Calculated properties

optB88-vdW gives the (0 0 1) surface plane of rock-salt ZrN [Fm-3m] (4.6 Å thick film) (remark: doubtful: it includes the strain energy of another functional's geometry) a surface energy σ of 1.65 J/m².

LDA gives CoCuSi2 [Pmc21] a density of states within about 0.2 eV of the Fermi energy of 0.319 states/eV per atom.

PBE gives the (10-10) surface plane of In$_{2}$GaAl$_{3}$N$_{6}$ [P31m] (9.9 Å thick film) a mean nearest-neighbour (NN) spacing of 1.918 Å, a film thickness (nucleus to nucleus) of 8.313 Å and a minimum atomic pair distance r$_{min}$ of 1.818 Å.

LDA predicts that a neutral copper-site vacancy in 2H-CuGaO$_{2}$ [P6$_{3}$/mmc] (32-atom supercell, referenced to the pure elements) (remark: doubtful: it includes the strain energy of another functional's geometry) has a formation enthalpy of 1.35 eV.

r²SCAN+D3(BJ) gives BiSbTe$_{3}$ [R3m] a volume of 33.8 Å³ per atom.

AM05 gives a cesium-for-barium substitution in BaMg$_{2}$Zn$_{2}$Si$_{3}$ [P-4m2] (site fraction 1/4) a density of states within about 0.4 eV of the Fermi energy of 0.197 states/eV per atom.

SevenNet-0 (machine-learned potential) predicts that the (100) surface of GaAlP2 [P-4m2] (5.8 Å film) has a surface energy σ of 0.78 J/m².

optB88-vdW gives CoAg3Al6 [P3m1] a density of states within about 0.4 eV of the Fermi energy of 0.238 states/eV per atom.